First-principles data

KAgSe (P4/nmm)
functional: PBEsol
calculated minimum direct band gap: 0.387 eV

ordered K₀.₂Na₀.₈I (Immm, orthorhombic), (100) face, 6.9 Å thick layer
functional: TASK
remark: doubtful: the result may have an error that comes from the set-up or the analysis
calculated minimum direct band gap: 5.496 eV